DFT results

r2SCAN+U shifted to the HSE06 gap predicts that UCsBr6 (R-3m, rhombohedral) has a n_o(589 nm) of 1.93 and a n (E ∥ c, λ = 589 nm) of 1.94.
r2SCAN predicts that Al7Ag2Ca2Sr (R-3m, rhombohedral) has a small-sphere absorption in water over the 400–700 nm range of 17 μm²/μm³ and a small-sphere absorption in water over the 700–1350 nm range of 5.1 μm²/μm³.
r2SCAN predicts that SrCs4F6 (R-3c, rhombohedral) has an electron effective mass for density of states calculations of 0.51 m_0, an effective DOS N_c (T = 300 K) of 9.2e+18 cm^-3, an energy of the next conduction band above the lowest one of 0.65 eV, an effective mass of holes of 6.3 m_0, a hole density-of-states effective mass of 5.9 m_0 and a N_V (300 K) of 3.6e+20 cm^-3.
r2SCAN+rVV10 predicts that ZrInAuTe3 (Cmcm, orthorhombic) has a closest Au–Te contact distance of 2.71 Å, a closest Zr–Te contact distance of 2.96 Å and a closest In–Te contact distance of 3.34 Å.